Simulation summary

crystal  case  theory  remark  ε(+3/+2) above the valence band of orthorhombic-phase Hf$_{0.5}$Zr$_{0.5}$O$_2$ [eV]
H-decorated V_O near the interface between the (100) face of orthorhombic Hf$_{0.5}$Zr$_{0.5}$O$_2$ and amorphous Al$_2$O$_3$  0.7 Å from interface 1 on the amorphous Al$_2$O$_3$ side  r2SCAN meta-GGA  one site in one model; a metastable level in HSE06; the passivant doesn't stay bonded at the defect; its depth differs with its charge; the same calculation in HSE06 missed its lab check  3.36